Simulation summary

| compound | space group | system | theory | result |
|---|---|---|---|---|
| Ag5Hf2F13 | P1 | - | r2SCAN+rVV10 | density 7.12 g/cm³; energy above competing phases 40 meV/atom; cohesive energy 4.67 eV/atom |
| Sn3Ca2SrTe6 | P-3m1 | - | HSE06+D3 | volume 31.6 Å³/atom |
| LiCu4Mg5S5O20F5 | P-1 | - | r²SCAN | net moment 0.00 μB/atom |
| CaNa2GeO4 | I-4 | - | HSE06 | volume 15.2 Å³/atom |
| MoTa2N5 | Cmcm | (023) surface plane | r2SCAN+rVV10 | work function 4.85 eV |
| ZnKP | P63/mmc | - | HSE06 | calculated band gap 1.68 eV |
| La3RhC4 | C2/m | - | r2SCAN+rVV10 | calculated band gap 0.00 eV |
| InHf3B5 | P-6m2 | - | r²SCAN | mean surface energy of the equilibrium shape 1.00 J/m²; share of the equilibrium shape on its main form of face 75 %; elongation of the equilibrium shape 1 |
| Sn4Zn3CdN8 | C2 | - | HSE06 | calculated band gap with spin-orbit coupling 0.91 eV |
| AlMnTi2 | Pmma | (100) surface plane, without spin polarization | r²SCAN | surface energy 2.18 J/m2 |
| Pd2SrAs2 | P4/nmm | - | r²SCAN | volume 20.0 Å³/atom |
| BeHgF4 | P21/c | - | HSE06 | calculated least direct gap 4.76 eV; calculated band gap with spin-orbit coupling 4.50 eV |